[the relaxation of a second structure type (r2SCAN)] LaPtP (P6_3/mmc): calculated change of the functional's gap to the half-Heusler form = 0.00 eV, change of volume to the half-Heusler form = 10.4 %
[the relaxation of a second structure type (r2SCAN)] AcPtBi (Pnma): calculated change of the functional's gap to the half-Heusler form = 0.00 eV, change of volume to the half-Heusler form = 5.0 %
[the relaxation of a second structure type (r2SCAN)] LiBeAs (P4/nmm): calculated change of the functional's gap to the half-Heusler form = -0.07 eV, change of volume to the half-Heusler form = -0.7 %
[the relaxation of a second structure type (r2SCAN)] NaCdAs (Pnma): calculated change of the functional's gap to the half-Heusler form = -0.09 eV, change of volume to the half-Heusler form = 3.4 %
[the relaxation of a second structure type (r2SCAN)] LaPtSb (P63/mmc): calculated change of the functional's gap to the half-Heusler form = 0.30 eV, change of volume to the half-Heusler form = 4.2 %
[the relaxation of a second structure type (r2SCAN)] AcPtPb (P63/mmc): calculated change of the functional's gap to the half-Heusler form = 0.00 eV, change of volume to the half-Heusler form = 5.7 %